Computed values

[DFT (LDA)] rhombohedral cobalt aluminide (CoAl) in R3̄m, rhombohedral, C2/m ordering (remark: doubtful: it includes the strain energy of another functional's geometry): energy relative to the R3̄m ordering = -0.141 meV per atom
[PET-OMat-S (machine-learned potential)] cubic Nb₂CN in Fd3̄m, cubic: energy relative to the R3̄m ordering = 0.714 meV per atom
[DFT-PBEsol] tetragonal Zr₂CO in P4/mmm, tetragonal (remark: doubtful: it includes the strain energy of another functional's geometry): energy relative to the R3̄m ordering = 81.03 meV per atom
[PET-MAD-S 1.6 (machine-learned potential)] orthorhombic HfZrC₂ in Imma, orthorhombic: energy relative to the R3̄m ordering = 0.659 meV per atom
[LAK] L10 PdAu in P4/mmm, tetragonal (remark: doubtful: it includes the strain energy of another functional's geometry): energy relative to the R3̄m ordering = -22.90 meV per atom
[rSCAN] RhCo in Fd-3m (remark: doubtful: it includes the strain energy of another functional's geometry): energy relative to the R3̄m ordering = 6.353 meV per atom
[vdW-DF-cx] cubic MnNiS₂ in Fd3̄m, cubic (remark: doubtful: it includes the strain energy of another functional's geometry): energy relative to the R3̄m ordering = 4.257 meV per atom
[DFT-PBE] SnGeTe2 in Fd-3m: energy relative to the R3̄m ordering = 0.064 meV per atom
[MS2] orthorhombic lithium gallate (LiGaO₂) in Imma, orthorhombic (remark: doubtful: it includes the strain energy of another functional's geometry): energy relative to the R3̄m ordering = 95.37 meV per atom
[PET-MAD-S 1.6 (machine-learned potential)] tetragonal Ag₂ClBr in P4/mmm, tetragonal: energy relative to the R3̄m ordering = 4.025 meV per atom
[DFT-PBE] orthorhombic Sn₂SSe in Imma, orthorhombic: energy relative to the R3̄m ordering = 4.799 meV per atom
[MS2] orthorhombic TiNbC₂ in Imma, orthorhombic (remark: doubtful: it includes the strain energy of another functional's geometry): energy relative to the R3̄m ordering = 3.290 meV per atom
[DFT-PBEsol] rhombohedral BaSrO₂ in R3̄m, rhombohedral, P2/m ordering: energy relative to the R3̄m ordering = 0.000 meV per atom
[revPBE] FeCoSi4 in Fd-3m (remark: doubtful: it includes the strain energy of another functional's geometry): energy relative to the R3̄m ordering = 0.376 meV per atom
[DFT (r2SCAN)] cubic VNbC₂ in Fd3̄m, cubic (remark: doubtful: it includes the strain energy of another functional's geometry): energy relative to the R3̄m ordering = 1.099 meV per atom
[PBEsol+D3(BJ)] cubic In₂CO in Fd3̄m, cubic (remark: doubtful: it includes the strain energy of another functional's geometry): energy relative to the R3̄m ordering = 14.40 meV per atom
[DFT-PBE] PtPd in Fd-3m: energy relative to the R3̄m ordering = 0.984 meV per atom
[DFT-PBE] cubic PdNi in Fd3̄m, cubic (remark: doubtful: it includes the strain energy of another functional's geometry): energy relative to the R3̄m ordering = 6.985 meV per atom
[PET-MAD-S 1.6 (machine-learned potential)] cubic SrCaF₄ in Fd3̄m, cubic: energy relative to the R3̄m ordering = 0.078 meV per atom
[DFT (r2SCAN)] cubic lithium indium telluride (LiInTe₂) in Fd3̄m, cubic (remark: doubtful: it includes the strain energy of another functional's geometry): energy relative to the R3̄m ordering = 1.224 meV per atom
[AM05] MgAl in Fd-3m (remark: doubtful: it includes the strain energy of another functional's geometry): energy relative to the R3̄m ordering = 10.20 meV per atom
[DFT-PBE] ZrTaC2 in Imma (remark: doubtful: it includes the strain energy of another functional's geometry): energy relative to the R3̄m ordering = 20.67 meV per atom
[DFT-PBE] orthorhombic CoCu in Imma, orthorhombic (remark: doubtful: it includes the strain energy of another functional's geometry): energy relative to the R3̄m ordering = 14.05 meV per atom
[GFN1-xTB (tight binding)] tetragonal TiVC₂ in P4/mmm, tetragonal: energy relative to the R3̄m ordering = -25.27 meV per atom